At the DFT-HSE06 level, interstitial Br in amorphous Si3N4 (remark: this method missed its lab check in oxides; a learned potential made the glass; only 2 of 6 sites gave a value) shows a σ of the vertical level E − EV over sites, q = -1 → 0 of 0.25 eV.

According to DFT-HSE06, interstitial Mg in amorphous SiO (atomic ratio Si:O = 33.3:66.7) (remark: this method missed its lab check; a learned potential made the glass; HSE06 spreads holes too much in silica) has a σ of the vertical level E − EV over sites, q = +2 → +1 of 0.48 eV, a σ of the vertical level E − EV over sites, q = +1 → +2 of 0.43 eV, a σ of the vertical level E − EV over sites, q = +1 → 0 of 0.17 eV and a σ of the vertical level E − EV over sites, q = 0 → +1 of 0.83 eV.